First-principles data

Formula  Space group  Functional  Remark  Energy of mixing from HfSnS4 and HfSnSe4 in the P3m1 structure [meV/atom]
HfS2Se2Sn  Cm  vdW-DF-cx  doubtful: it includes the strain energy of another functional's geometry  5.332